formula & system & theory & remark & log10 k_−1 (k_−1 in s⁻¹, reverse step, ZPE-corrected) at 125 °C & log10 k_−1 (k_−1 in s⁻¹, reverse step, ZPE-corrected) at 400 °C \\
\hline
an O vacancy near the interface of Al2O3 on Al0.25Ga0.75N(0001) & 1.7 Å into the amorphous Al2O3 from interface 2, the N face, (000-1), of Al0.25Ga0.75N against Al2O3, total charge +1, reaction: H in the O vacancy → the vacancy + H on a nearby anion & HISS + transition-state theory with a kT/h prefactor & one path at one site in one model; a higher saddle may be missing; the products have a lower arrangement; not checked against measurements & 5.9 & 9.0 \\
missing O atom near the interface of amorphous ZrO$_2$ with amorphous Al$_2$O$_3$ & 0.9 Å into the amorphous Al2O3 from interface 1, total charge +2, reaction: H in the O vacancy + H on a nearby anion → the vacancy + H2 & HISS + transition-state theory with a kT/h prefactor & one path at one site in one model; an end point may not be fully relaxed; may include a change elsewhere in the stack; the products have a lower arrangement; not checked against measurements & 1.4 & 6.4 \\
missing O atom near the interface of amorphous HfO$_2$ with amorphous Al$_2$O$_3$ & 0.1 Å into the amorphous Al2O3 from interface 1, total charge +2, reaction: H in the O vacancy + H on a nearby anion → the vacancy + H2 & HISS + transition-state theory with a kT/h prefactor & one path at one site in one model; the vacancy has moved by the end; not checked against measurements & -4.9 & 2.6 \\
near-interface indium dangling bond (backed by two arsenic atoms and one oxygen atom) in a stack of HfO$_2$ on indium-terminated InAs(001) & 0.3 Å into the InAs from interface 1, the upper cation-terminated (001) face of InAs against HfO2, total charge 0, reaction: among the atoms of In• + HF, a step that breaks As-In and F-H and forms As-H & HSE06 + transition-state theory with a kT/h prefactor & one path at one site in one model; a more direct path may be much lower; not checked against measurements & 3.2 & 7.4 \\